Simulation summary

r2SCAN+rVV10 predicts that an isolated O adatom on clean anatase TiO2(101) (remark: this method missed its lab check on barriers) has a hopping diffusion barrier along the second easiest direction of 1.538 eV. r2SCAN+rVV10 gives an Ag adatom on W(211) (remark: this method missed its lab check on barriers; the program warned about an electronic state; the slab's magnetism may be an artefact) a hopping diffusion barrier along the second easiest direction of 0.696 eV. DFT (PBEsol) predicts that a Pt adatom on Al(110) (remark: the same calculation in r2SCAN+rVV10 missed its lab check on barriers; the adatom is metastable, as it's lower once it enters or rearranges the surface) has a hopping diffusion barrier along the second easiest direction of 1.761 eV and an adatom–substrate atom exchange barrier of 0.482 eV. r2SCAN+rVV10 predicts that a single H adatom on bare GaN(10-10) (remark: this method missed its lab check on barriers; the saddle lies beneath the surface) has a hopping diffusion barrier along the second easiest direction of 2.290 eV.